Calculated properties

At the r²SCAN level, the neutral V_In defect (site 4 of 5) in Pd₂Ni₂AgIn₅ [#156] (30-atom cell) shows an average nearest-neighbor outward relaxation at the defect site of -0.040 Å and a largest host-atom relaxation distance of 0.295 Å.
At the r²SCAN level, Ir₈In(110) surface [#139] (11.6 Å film) shows a mean density of states in a window of roughly ±0.2 eV centred on EF of 1.150 states/eV per atom.
According to r2SCAN+D3(BJ), Zn₄SSe₂Te(112̄0) surface [#160] (8.0 Å film) has a calculated energy band gap of 2.38 eV.
At the HISS level, the I_Se defect (site 1 of 2) in Zr₆C₂NSe₃ [#12] (1 in 9) shows a mean density of states in a window of roughly ±0.4 eV centred on EF of 0.352 states/eV per atom.
According to HSE06, Ti₃Nb₂Cr₂ [#12] has a cell volume per atom of 15.5 Å³/atom.
At the HSE06 level, AgGaSO [#24] shows a volumetric mass density of 5.349 g/cm3, a mean NN distance of 2.119 Å, a lattice parameter a of 5.216 Å, a lattice constant b of 5.896 Å, a lattice parameter c of 9.111 Å and a mean S–neighbor distance (4 nearest neighbors) of 2.400 Å.
According to MACE-MPA-0 (machine-learned potential), WMo₃ [#225] has a cell volume per atom of 15.8 Å³/atom.
At the r2SCAN+SOC level, the (010) surface of La3Pd3Ge [Imm2] (6.5 Å film) (remark: doubtful: it includes the strain energy of another functional's geometry) shows a surface energy γ of 1.10 J m⁻².
At the GGA-PBEsol level, MgZn₃Cd₂S₂Se₄ [#8] shows a cell volume per atom of 23.7 Å³/atom.
According to HSE06, V₃Cu₂(001) surface [#139] (13.7 Å film) has a calculated energy band gap of 0.00 eV.
At the HSE06 level, the (110) surface of Ca2Cr3O8 [C2/m] (10.2 Å film) (remark: doubtful: it includes the strain energy of another functional's geometry) shows a surface energy γ of 0.84 J m⁻².
At the HSE06 level, Rb₂MnHgCl₆ [#148] (remark: not the ground state) shows a calculated energy band gap of 1.79 eV.
According to LDA, the neutral V_Al defect (site 4 of 4) in Sc₂GaAl₅N₈ [#8] (64-atom cell) has a total spin magnetic moment of the cell of 2.998 μ_B and a largest on-site spin moment of 0.461 μ_B.
According to r2SCAN-L, MgIrP [#62] has a mean density of states in a window of roughly ±0.4 eV centred on EF of 0.329 states/eV per atom.
According to GGA-PBEsol, a (101̄0) surface slab of La₃RuIn (about 13 Å thick (on the ordered crystal's own axes)) has an electron work function of 2.98 eV.
At the GGA-PBEsol level, the neutral Vac_F defect in CaInVF₆ [#149] (27-atom cell) shows a largest host-atom relaxation distance of 0.631 Å.
According to PBEsol+DMFT, the (010) surface of RuAl2 [Fddd] (6.0 Å film) has a largest persistent d-electron local moment in the paramagnet of 0.113 μ_B, a max. instantaneous d moment of 1.431 μ_B and an effective mass enhancement of 1.104.
At the AM05 level, Pt substituting for Pd in Y2PdAs2 [P63mc] (1 in 8) (remark: doubtful: it includes the strain energy of another functional's geometry) shows a ΔE_sub of -0.10 eV.
According to r²SCAN, the Pb_Ti defect in A15 Ti₃Pt (1 in 24) has a mean density of states in a window of roughly ±0.4 eV centred on EF of 1.080 states/eV per atom.
At the r2SCAN+D3(BJ) level, the Nb_Hf defect (next to 2 S, 2 Se and 2 Te) in Hf₂S₂SeTe [#6] (1 in 8) shows a ΔE_sub of 2.09 eV.
At the vdW-DF2 level, Nb₂PdSi₂(100) surface [#127] (9.6 Å film) shows an electron work function of 4.13 eV.
At the r2SCAN+rVV10 level, NbCoTe2 [P3m1] shows a lattice parameter a of 3.987 Å and a lattice parameter c of 6.886 Å.
At the r²SCAN level, HfTiNi₂(112̄0) surface [#166] (6.2 Å film) shows a calculated energy band gap of 0.00 eV.
At the r2SCAN+rVV10 level, the As_Sb defect in Sb₂STe₂ [#166] (1 in 14) shows a calculated largest energy gap near the Fermi level of 0.293 eV and a calculated E_LUMO − E_HOMO of 0.293 eV.
At the r2SCAN+SOC level, Nb substituting for Si in CsCl-type RuSi [Pm-3m] (1 in 16) shows a mean density of states in a window of roughly ±0.4 eV centred on EF of 0.221 states/eV per atom.
At the HISS level, a (001) film of YAgS2 (about 12 Å thick (on the ordered crystal's own axes)) shows an electron affinity (EA) of 3.13 eV.
At the r²SCAN level, the Ir_Fe defect (site 1 of 2) in hexagonal BaFeO₃ (1 in 6) shows a mean density of states in a window of roughly ±0.4 eV centred on EF of 0.192 states/eV per atom, a spin polarization near EF of -20.00 %, a total spin magnetic moment of the cell of 23 μ_B and a largest on-site spin moment of 3.914 μ_B.
According to vdW-DF3-opt2, the neutral Ge_N defect in Ca₃GeN [#221] (35-atom cell, from the pure elements) (remark: doubtful: it includes the strain energy of another functional's geometry) has a formation enthalpy of 3.82 eV.
At the r²SCAN level, the Sr_Rb defect in Rb₂NiCl₅ [#107] (1 in 8) shows a total spin magnetic moment of the cell of 5 μ_B and a largest on-site spin moment of 1.278 μ_B.
According to r²SCAN, the neutral Sc_La defect in La₃Y₃ScSe₈ [#166] (30-atom cell) has an average nearest-neighbor outward relaxation at the defect site of -0.158 Å and a largest host-atom relaxation distance of 0.164 Å.
According to OFR2, the neutral V_Sr defect in SrCuGaN [#129] (32-atom cell, from the pure elements) (remark: doubtful: it includes the strain energy of another functional's geometry) has a formation enthalpy of 4.36 eV.
According to GGA-PBEsol, a neutral Cd vacancy in CdAl2SnO6 [R3] (40-atom cell) has a total spin magnetic moment of the cell of 2 μ_B and a largest on-site spin moment of 0.270 μ_B.